transition-state theory with Eckart tunneling on PBE0-D3(BJ)//ωB97X-D3(BJ) predicts that the gas-phase protolysis WH(CH3O)Cp2 + CH3OH → W(CH3O)2Cp2 + H2 (remark: the same calculation in ωB97M-V missed its lab check on rates) has a log10 rate constant (cm3 molecule-1 s-1, 100 °C, high-P limit) of -41.7, a log10 rate constant (cm3 molecule-1 s-1, 200 °C, high-P limit) of -35.9, a log10 rate constant (cm3 molecule-1 s-1, 300 °C, high-P limit) of -32.0 and a log10 rate constant (cm3 molecule-1 s-1, 400 °C, high-P limit) of -29.3. transition-state theory with Eckart tunneling on PBE0-D3(BJ)//ωB97X-D3(BJ) predicts that the gas-phase ligand exchange Ni(acac)2 + Al(CH3)3 → Ni(acac)(CH3) + Al(acac)(CH3)2 (acac: acetylacetonate) (remark: not checked against measurements; a ground state's spin is unsure; overstated, as the saddle lies below the reactants) has a log10 rate constant (cm3 molecule-1 s-1, 100 °C, high-P limit) of -11.9, a log10 rate constant (cm3 molecule-1 s-1, 200 °C, high-P limit) of -12.9, a log10 rate constant (cm3 molecule-1 s-1, 300 °C, high-P limit) of -13.5 and a log10 rate constant (cm3 molecule-1 s-1, 400 °C, high-P limit) of -13.9. transition-state theory with Eckart tunneling on CCSD(T)//ωB97X-D3(BJ) gives the gas-phase ligand exchange AlF3 + BBr3 → AlBrF2 + BBr2F (remark: not checked against measurements; in ωB97M-V at 300 °C it's limited by collisions, so only an upper bound; overstated, as the saddle lies below the reactants; its basis overbinds saddles with such heavy atoms, so the barrier is probably too low) a log10 rate constant (cm3 molecule-1 s-1, 100 °C, high-P limit) of -9.6, a log10 rate constant (cm3 molecule-1 s-1, 200 °C, high-P limit) of -9.5, a log10 rate constant (cm3 molecule-1 s-1, 300 °C, high-P limit) of -9.5 and a log10 rate constant (cm3 molecule-1 s-1, 400 °C, high-P limit) of -9.8. transition-state theory with Eckart tunneling on PW6B95-D3(BJ)//ωB97X-D3(BJ) gives the oxidative addition reaction [Ir(acac)] + CH4 → [IrH(acac)(CH3)] in the gas phase (acac: acetylacetonate) (remark: the same calculation in ωB97M-V missed its lab check on rates; in ωB97M-V at 300 °C it's limited by collisions, so only an upper bound; overstated, as the saddle lies below the reactants; may be far slower at low pressure) a log10 rate constant (cm3 molecule-1 s-1, 100 °C, high-P limit) of -9.2, a log10 rate constant (cm3 molecule-1 s-1, 200 °C, high-P limit) of -9.2, a log10 rate constant (cm3 molecule-1 s-1, 300 °C, high-P limit) of -9.2 and a log10 rate constant (cm3 molecule-1 s-1, 400 °C, high-P limit) of -9.1. transition-state theory with Eckart tunneling on ωB97M-V//ωB97X-D3(BJ) gives the gas-phase ligand exchange RuOF4 + SiH(CH3)3 → RuH(O)F3 + SiF(CH3)3 (remark: not checked against measurements; a lower saddle may exist) a log10 rate constant (cm3 molecule-1 s-1, 100 °C, high-P limit) of -17.9, a log10 rate constant (cm3 molecule-1 s-1, 200 °C, high-P limit) of -17.2, a log10 rate constant (cm3 molecule-1 s-1, 300 °C, high-P limit) of -16.7 and a log10 rate constant (cm3 molecule-1 s-1, 400 °C, high-P limit) of -16.4. transition-state theory with Eckart tunneling on ωB97M-V//ωB97X-D3(BJ) gives the metathesis reaction RuHCl(CO)3 + SiH4 → RuH2(CO)3 + SiH3Cl in the gas phase (remark: not checked against measurements; overstated, as the saddle lies below the reactants) a log10 rate constant (cm3 molecule-1 s-1, 100 °C, high-P limit) of -14.8, a log10 rate constant (cm3 molecule-1 s-1, 200 °C, high-P limit) of -14.6, a log10 rate constant (cm3 molecule-1 s-1, 300 °C, high-P limit) of -14.4 and a log10 rate constant (cm3 molecule-1 s-1, 400 °C, high-P limit) of -14.3. transition-state theory with Eckart tunneling on ωB97M-V//ωB97X-D3(BJ) gives the gas-phase addition reaction of RuO4 with GeH4 giving RuO2(GeH3O)(OH) (remark: not checked against measurements; may be far slower at low pressure) a log10 rate constant (cm3 molecule-1 s-1, 100 °C, high-P limit) of -16.7, a log10 rate constant (cm3 molecule-1 s-1, 200 °C, high-P limit) of -15.8, a log10 rate constant (cm3 molecule-1 s-1, 300 °C, high-P limit) of -15.1 and a log10 rate constant (cm3 molecule-1 s-1, 400 °C, high-P limit) of -14.6. transition-state theory with Eckart tunneling on PW6B95-D3(BJ)//ωB97X-D3(BJ) gives the protolytic elimination of HN(CH3)2 from SiH3N(CH3)2 + CH3C(O)OH to form SiH3OC(CH3)(O) in the gas phase (remark: the same calculation in ωB97M-V missed its lab check on rates; overstated, as the saddle lies below the reactants) a log10 rate constant (cm3 molecule-1 s-1, 100 °C, high-P limit) of -13.2, a log10 rate constant (cm3 molecule-1 s-1, 200 °C, high-P limit) of -13.7, a log10 rate constant (cm3 molecule-1 s-1, 300 °C, high-P limit) of -14.0 and a log10 rate constant (cm3 molecule-1 s-1, 400 °C, high-P limit) of -14.1. transition-state theory with Eckart tunneling on PBE0-D3(BJ)//ωB97X-D3(BJ) predicts that the protolytic elimination of HBr from Ta(NH2)Br4 + NH3 to form Ta(NH2)2Br3 in the gas phase (remark: the same calculation in ωB97M-V missed its lab check on rates) has a log10 rate constant (cm3 molecule-1 s-1, 100 °C, high-P limit) of -17.0, a log10 rate constant (cm3 molecule-1 s-1, 200 °C, high-P limit) of -16.3, a log10 rate constant (cm3 molecule-1 s-1, 300 °C, high-P limit) of -15.8 and a log10 rate constant (cm3 molecule-1 s-1, 400 °C, high-P limit) of -15.4. transition-state theory with Eckart tunneling on CCSD(T)//ωB97X-D3(BJ) gives the gas-phase protolysis Si(CH3)3(OH) + H2O → Si(CH3)2(OH)2 + CH4 (remark: the same calculation in ωB97M-V missed its lab check on rates) a log10 rate constant (cm3 molecule-1 s-1, 100 °C, high-P limit) of -40.3, a log10 rate constant (cm3 molecule-1 s-1, 200 °C, high-P limit) of -35.0, a log10 rate constant (cm3 molecule-1 s-1, 300 °C, high-P limit) of -31.4 and a log10 rate constant (cm3 molecule-1 s-1, 400 °C, high-P limit) of -28.9. transition-state theory with Eckart tunneling on PW6B95-D3(BJ)//ωB97X-D3(BJ) gives the gas-phase reaction Hf(CH3O)(MeCp)2(CH3) + HOSiH2OSiH2OH → Hf(OSiH2OSiH2OH)(CH3O)(MeCp)2 + CH4 (path: direct proton transfer from the second OH; second reactant: a molecular model of a pair of neighbouring silanols; surface modeled: silica) (remark: not checked against measurements; overstated, as the saddle lies below the reactants) a log10 rate constant (cm3 molecule-1 s-1, 100 °C, high-P limit) of -18.5, a log10 rate constant (cm3 molecule-1 s-1, 200 °C, high-P limit) of -18.5, a log10 rate constant (cm3 molecule-1 s-1, 300 °C, high-P limit) of -18.5 and a log10 rate constant (cm3 molecule-1 s-1, 400 °C, high-P limit) of -18.4. transition-state theory with Eckart tunneling on r2SCAN-D4//ωB97X-D3(BJ) predicts that the gas-phase ligand exchange Ti(N(CH3)2)4 + SiH2Cl2 → TiH(N(CH3)2)3 + SiHCl2N(CH3)2 (remark: not checked against measurements) has a log10 rate constant (cm3 molecule-1 s-1, 100 °C, high-P limit) of -22.0, a log10 rate constant (cm3 molecule-1 s-1, 200 °C, high-P limit) of -20.9, a log10 rate constant (cm3 molecule-1 s-1, 300 °C, high-P limit) of -20.1 and a log10 rate constant (cm3 molecule-1 s-1, 400 °C, high-P limit) of -19.5.